Rb2NaZrOF5 in #107 / DFT (r2SCAN) / calculated direct gap Eg,dir: 5.685 eV
O1-NiO2, +1.5% shear strain between [11-20] and [0001] / HSE06+D3 / softest optical mode frequency at q = 0 (negative if unstable): 575.1 1/cm
Ba2SrS3 in P-3m1 / SCAN / calculated direct gap Eg,dir: 2.818 eV
Ba2SeH2 in #139, on the lattice of Sr2SeH2 / HSE06+BSE / n_BSE(589 nm): 2.558
YGaH6 in #166, -1% biaxial strain in the (0001) plane / HISS / volume per atom: 8.4 A^3/atom
Sc2GaP in R-3m / DFT (r2SCAN) / softest optical mode frequency at q = 0 (negative if unstable): 138.5 1/cm
In2AlP2As in #156, +0.5% biaxial strain in the (0001) plane / RS-DDH / calculated direct gap Eg,dir: 1.542 eV
OsPdAs in #216 / PET-OMat-S (machine-learned potential) / volume per atom: 16.3 A^3/atom
GeTe2 in P21/c, at 6 GPa / rVV10 / density of states within about 0.4 eV of the Fermi energy: 0.364 states/eV per atom
HfAg in #11 / DFT (PBEsol) (remark: doubtful: it relaxed to a cell whose proportions differ from the given one's by over 8%) / E_f: 0.04 eV/atom
InGa3Te2Se2 in #160, -0.5% biaxial strain in the (0001) plane / PET-OMat-S+D3(BJ) (machine-learned potential) / softest optical mode frequency at q = 0 (negative if unstable): 19.82 1/cm
TaNi6Ga in P4/mmm / DFT (r2SCAN) / volumetric mass density: 10.88 g/cc / average nearest-neighbor distance ⟨dNN⟩: 2.520 Å / lattice parameter a: 3.599 Å / lattice parameter c: 7.108 Å / Ga-site bond length averaged over the 12 nearest neighbours: 2.523 Å
Mg2RuGa in #194 / vdW-DF-cx (remark: doubtful: it includes the strain energy of another functional's geometry) / E_f: -0.15 eV/atom
CsRbGa2O4 in I-4 / r2SCAN+D4 / volume per atom: 16.9 A^3/atom
ZnAl2SnN4 in #82 / HISS / calculated electronic band gap: 4.05 eV
LuSi2TaO8 in #119 / SG4 / electron effective mass: 1.82 m_0
Au3Sn in #59 / DFT (PBEsol) / compression modulus: 125 GPa
Zr2Ni2Sn in #65, +0.75% biaxial strain in the (010) plane / SevenNet-l3i5 (machine-learned potential) / E_strain: 0.864 meV/atom / mean in-plane stress σ∥ (positive = tensile): 1.047 GPa
SnGe3Si6 in #160, +2.4% biaxial strain in the (0001) plane / DFT (r2SCAN) / softest optical mode frequency at q = 0 (negative if unstable): 51.75 1/cm
B2Al3N3P2 in #160 / PET-OMAD-S (machine-learned potential) / softest optical mode frequency at q = 0 (negative if unstable): 32.47 1/cm
ScNbO4 in #12 / MS-PBEl (remark: doubtful: it includes the strain energy of another functional's geometry) / E_f: -3.08 eV/atom
wurtz-stannite Cu2CdSiSe4 / SCAN0 / calculated direct gap Eg,dir: 2.449 eV
A15 V3Pt in Pm-3n, +2.4% biaxial strain in the (001) plane / hybrid DFT (HSE06) / calculated electronic band gap: 0.00 eV; vs observed: unstrained V3Pt (A15, Pm-3n): band gap 0 eV (a metal, no gap)
NbZrGe2As2 in #99, on the lattice of HfZrGe2As2 / MACE-MPA-0 (machine-learned potential) (remark: without LO-TO splitting) / maximum zone-center phonon frequency (no LO-TO splitting): 227 1/cm